Simulation summary

formula & symmetry & case & method & remark & result \\
\hline
Si(100)-(2×1), with one Cl on each dimer atom & - & etch step (*O)(*Si)(*SiCl)SiCl + Cl2(g) → (*O)(*Si)SiCl2 + *SiCl2 (Cl2 breaking the Si-Si dimer bond; O inserted in one of its back bonds), 1.18 nm² cell & r2SCAN+rVV10 & the molecule's second half may instead land elsewhere or escape & Δμ⊥ per cell (initial surface → adsorbed products, outward positive) 0.03 e Å \\
a-InGaZnO4 cooled at a rate of 270 × 10¹² K/s & - & 24 Ga atoms, defect-free, melt-quenched sample 4 & LAK on r2SCAN geometries & such values missed their lab check; a learned potential made the glass & ⁷¹Ga C_Q magnitude averaged over all sites 15.3 MHz; average absolute nuclear quadrupole coupling constant (C_Q) of ⁷¹Ga for the 12 sites with 4-fold oxygen coordination 15.6 MHz; average absolute nuclear quadrupole coupling constant (C_Q) of ⁷¹Ga for the 11 sites with 5-fold oxygen coordination 14.2 MHz \\
oxygen-vacancy–nitrogen complex near the interface of an amorphous Al2O3 film on amorphous InGa3Zn2O8 & - & within non-crystalline Al2O3, 0.4 Å from interface no. 2 & HISS & one site in one model; one charge is only metastable; includes a wider rearrangement of the stack; the same calculation in HSE06 missed its lab check & (+1/0) charge transition level above the a-InGa3Zn2O8 VBM 4.15 eV \\
the gas-phase dissociation SnCl2(OEt)⁺ → SnCl(OEt) + Cl⁺ & - & - & ωB97M-V//ωB97X-D3(BJ) & not checked against measurements; the ion is at best metastable & dissociation energy D_0 6.59 eV \\
gas-phase ion-pair formation e⁻ + BMe2Cl → BMeCl⁺ + CH3⁻ + e⁻ & - & - & ωB97M-V//ωB97X-D3(BJ) & not checked against measurements & thermochemical onset at 0 K 11.03 eV \\
amorphous In2O3 & - & O atom (of a hydroxyl; neighbours In at 2.09 Å (which has 5 O), In at 2.40 Å (4 O), In at 2.49 Å (6 O); H at 0.982 Å; 0.98 Å from the defect) at interstitial H (charge -1; as a hydroxyl; nearest metals In at 2.7 Å, In at 2.8 Å, In at 2.9 Å, In at 3.0 Å and In at 3.1 Å) & r²SCAN & not checked against measurements; a learned potential made the glass; it may ionize in a larger cell; metals trap two of the electrons, and in HSE06 such forms are almost never as stable as charge +1; without the cell's charged background, about 0.2 eV higher per unit of positive charge; with the core hole its sign may differ & O 1s binding energy shift in the initial-state approximation, relative to the O mean in the pristine film 0.60 eV; O 1s binding energy shift without final-state effects, relative to the same atom in the absence of the defect 0.61 eV \\
amorphous In-Ga-Zn-O (In:Ga:Zn = 5:1:3) & - & O atom (bonded to 2 In and 1 Ga; 3.18 Å from the defect) at an O vacancy (charge +2; the missing O was bonded to 1 In, 1 Ga and 2 Zn; nearest metals Zn at 2.0 Å, Zn at 2.3 Å, In at 2.6 Å, Ga at 2.9 Å and Ga at 3.2 Å) & LAK on r2SCAN geometries & such values missed their lab check; a learned potential made the glass; includes a lasting rearrangement of the glass & ¹⁷O quadrupolar coupling constant C_Q 3.52 MHz \\
Rh(CH2CHCH2)3* + O* → Rh(CH2CHCH2)2(CH2CHCH)* + OH* on Rh(111) (5.1 O/nm² precoverage) & - & lateral cell area: 1.57 nm² & rev-vdW-DF2 & this method missed its lab check on clean surfaces' barriers; the clean surface's cell may differ in width & transition-state energy relative to that on the clean surface, both referenced to the gas phase 0.43 eV \\
the aqueous conversion of [In(C3H2O4)2(H2O)2]⁻ (octahedral, singlet, ligand bound by 4 carboxyl O) to [In(C3H2O4)2(H2O)3]⁻ (octahedral, singlet, ligand bound by 3 carboxyl O) & - & balanced by liquid water; ligand, in any protonation state: malonate & PBE0-D3(BJ)/SMD//B3LYP-D4 with no outer waters & not checked against measurements; a structure keeps a stray imaginary mode & standard Gibbs energy difference (products − reactants) at 25 °C 20.5 kJ mol⁻¹ \\
gas-phase reaction Al(C2H5)2(hfac) → Al(C2H5)(hfac) + C2H5 & - & hfac: hexafluoroacetylacetonate & PBE0-D3(BJ) & not checked against measurements & ΔH_rxn at 298 K 223.3 kJ mol⁻¹; ΔrS(298 K, 1 bar) 194 J/(mol K) \\
Sc-Ta co-doped m-HfO2 (P21/c), 3.12 cat% Sc and 3.12 cat% Ta & - & zero external stress, random alloy modelled by one Hf30ScTaO64 SQS & LDA & not checked against measurements & total energy difference with respect to the polar Pca2_1 polymorph -50.5 meV per formula unit \\
α-quartz SiO2 & P3221 & Nb on the Si site, charge 0, spin 1/2, about C2 symmetry, nucleus: O with 2 Si at 1.61 to 1.62 Å, 3.55 Å from the atom with the most spin, mean of 2 alike & PBEsol on HSE06 geometries & - & ¹⁷O isotropic hyperfine coupling constant -2.06 MHz; oxygen-17 anisotropic hyperfine constant b, defined by A∥ = a + 2b -0.33 MHz; ¹⁷O quadrupole coupling constant -5.11 MHz; atomic spin population (Voronoi partitioning) 0.008 electrons \\
indium gallium oxide (amorphous, 2 In per 1 Ga) & - & Ga atom (neighbours O at 1.83, 1.85, 1.88 and 1.88 Å; nearest metal Ga at 2.87 Å; 2.8 Å from the defect) at interstitial H (charge +1; as a hydroxyl; nearest metals Ga at 2.4 Å, In at 2.7 Å, Ga at 2.8 Å, Ga at 3.0 Å and In at 3.2 Å) & r2SCAN ΔSCF & not checked against measurements; a learned potential made the glass; without the cell's charged background, about 0.2 eV higher per unit of positive charge & gallium 2p core-level binding energy minus its mean value in the film without defects 0.13 eV \\
amorphous Al2O3 with 7.2 OH per nm² & - & reaction HfCp2Me2 → Hf(C5H5)2Me* + Me* (HfCp2Me2 = bis(cyclopentadienyl)dimethylhafnium), 1.11 nm² cell & HSE06-D3(BJ)//r2SCAN+rVV10 & not checked against measurements; one patch of a glass that a learned potential made; other bonds change too; the slab has a lower form & reaction energy from the separated reactants to the adsorbed products, with the surface annealed -1.62 eV \\
Al & Fm-3m & Nb on Al's site & GGA-PBEsol & this method missed its lab check & diagonal component of the isotropic elastic dipole tensor, P11 = P22 = P33 (positive for lattice expansion) 0.1 eV \\
scission of chemisorbed SiHCl2 into adsorbed SiCl2 and adsorbed H on CsCl-type RuSi(110) with Ru/Si termination & - & - & rev-vdW-DF2 & not checked against measurements & ΔE_rxn (species adsorbed separately) 0.14 eV \\
Ru & P63/mmc & W on Ru's site & RPBE + defect scattering theory & - & average residual resistivity per at.% over crystal directions, dilute limit 1.61 μΩ cm per at.% \\
β-Si3N4(0001) with 6.0 NH2/nm² and 6.0 NH/nm² & - & band of the umbrella of CH3 bonded to Si (2 modes per cell) at the reacting site after the step N-H* + SiMe3Cl → N-SiMe2Cl* + CH4, A_cell = 1.5 nm² & GGA-PBEsol & not checked against measurements; the product may have lower forms; rough, from few k-points & absolute IR intensity A per cell (E ∥ surface, both directions summed) 54 km/mol \\
hexagonal Ti & P63/mmc & shear displacement of 1/3[-12-10] across the (10-10) slip plane, 3% compressive strain normal to the plane, including the work done against the constant normal stress & PBEsol on r2SCAN geometries & not checked against measurements & γus (normal and lateral relaxation) 355 mJ/m² \\
a free-standing (-201) film of 6 cation layers cut from β (C2/m) Ga2O3 & - & indexed on a 12.2 × 3.0 × 5.8 Å cell, 2×1 cell, with 2 HCl taken up on each face per 45 Å² cell & LDA on r2SCAN+rVV10 geometries & not checked against measurements & surface energy (mean of both faces, relative to the crystal and free HCl at 0 K) -0.31 J/m2; energy relative to the bulk β (C2/m) phase and free HCl at 0 K -73.2 meV per cation; binding energy per adsorbed HCl relative to the pristine film (negative for favorable binding) -1.944 eV \\
a single Pd adatom on one layer of pseudomorphic Pd on W(110) & - & - & GGA-PBEsol & the same calculation in r2SCAN+rVV10 missed its lab check on metal adatoms; the added element's arrangement is assumed & adsorption energy referenced to the isolated gas-phase atom (negative if bound) -3.394 eV \\
reaction Al(CH3CH(CH2)CH3)2(CH3)* → Al(CH3CH(CH2)CH3)2* + CH3* on Al-terminated γ-TiAl(110) & - & - & rev-vdW-DF2 & - & Al-C bond length in the transition state (breaking bond) 2.33 Å; transition-state imaginary-mode wavenumber with immobile slab atoms, sign dropped 72 cm⁻¹; net QTAIM charge on the adsorbate in the transition state -0.95 e; zero-point energy correction to the forward activation energy -0.01 eV \\
hydroxylated monoclinic HfO2(-111), with 2.3 terminal OH and 2.3 bridging OH per nm² & - & Cl atom (bonded to Hf of the surface) of reacted SOCl2 (split into ClOS (on Hf and O) and Cl (on Hf)), coverage 0.76 per nm² & PBEsol ΔSCF on r2SCAN+rVV10 geometries & not checked against measurements; other products may be lower & Cl 2p3/2 core-level shift with respect to S-bound Cl in gaseous SOCl2 -3.17 eV \\
triclinic HfZrO4 & P-1 & Mg interstitial defect, ordered alloy & DD-RSH-CAM & - & nearest-neighbor Mg-O distance (charge state +2) 1.88 Å; nearest-neighbor Mg-O distance (charge state +1) 1.90 Å; nearest-neighbor Mg-O distance (charge state 0) 1.91 Å \\
the aqueous equilibrium [VO2Cl(OH)]⁻ ⇌ [VO3Cl]²⁻ + H⁺ & - & - & ωB97M-V/C-PCM//B3LYP-D4 with no outer waters and a literature proton hydration energy & the same calculation in ωB97M-V/SMD missed its lab check & −log₁₀ Ka (T = 25 °C) 15.7 \\
Yb-substituted wurtzite GaN (33.3% cation-site substitution) & - & stress-free, single Ga32Yb16N48 special quasirandom structure, collective polarization reversal through the hexagonal-BN-like intermediate & LDA & the same calculation in r2SCAN+rVV10 missed its lab check; real films switch at far lower fields & intrinsic Ec from the steepest slope of the path (forward) 21.1 MV/cm; theoretical intrinsic coercivity from the steepest slope of the polarization-reversal path, backward 21.2 MV/cm \\
substitutional W on one Si site 5.3 Å below the Si-terminated ZrSi2(021) surface & - & axes c < a < b, W relaxes off the site & rev-vdW-DF2 & - & z(W) − z(top atoms of clean surface) -3.48 Å; displacement Δr of W from its nominal lattice site 1.81 Å; W–Si NN distance 2.34 Å; net Bader charge of W -0.67 e; max. host atom displacement 0.36 Å \\
intermediate in the aqueous cleavage of the Si-Si bond of SiH(OH)-SiH2 in the ring SiH(OH)(SiH2)4 (a cluster model of amorphous silicon) by water & - & 3 further explicit waters, in pure water, direct path with no adduct; at this point: with the bond broken and a new group on the center & ωB97M-V/SMD//B3LYP-D4 & - & IAO-derived charge of the silicon center 1.21 e; IAO-derived partial atomic charge on the Si being displaced -0.30 e \\
NH3 adspecies on the Si termination of TaSi2(10-12) & - & - & RPBE//rev-vdW-DF2 & the same calculation in rev-vdW-DF2 missed its lab check on binding energies & ΔG_ads (harmonic approximation, 200 °C, 10 Pa) 0.75 eV; ΔG_ads (harmonic approximation, 300 °C, 10 Pa) 0.98 eV; ΔG_ads (harmonic approximation, 400 °C, 10 Pa) 1.21 eV \\
bare NiAl(110) & - & tetrakis(dimethylamido)hafnium adsorbed on a full inhibitor layer of aniline (bound by aniline → C6H6N* + ½ H2; 4.3 per nm²), 0.92 nm² cell, gas at 10 Pa & transition-state theory on optB88-vdW//r2SCAN+rVV10 & not checked against measurements; with estimated vibrations & log10 of the equilibrium fractional coverage by the intact molecule at 250 °C, ignoring reactions -6.3 \\
gaseous NbH4 & - & name: niobium tetrahydride & ωB97M-V without VV10//ωB97X-D3(BJ) & not checked against measurements & mean static electronic polarisability 7.69 Å³ \\
gas-phase reaction WHBr4 → WBr3 + HBr & - & - & transition-state theory on ωB97M(2)//PBE0-D3(BJ) & not checked against measurements; the products need a change of spin & log10 of the HPL rate constant k∞ in s⁻¹ at 200 °C -7.1; log10 of the HPL rate constant k∞ in s⁻¹ at 300 °C -3.4; log10 of the HPL rate constant k∞ in s⁻¹ at 400 °C -0.8 \\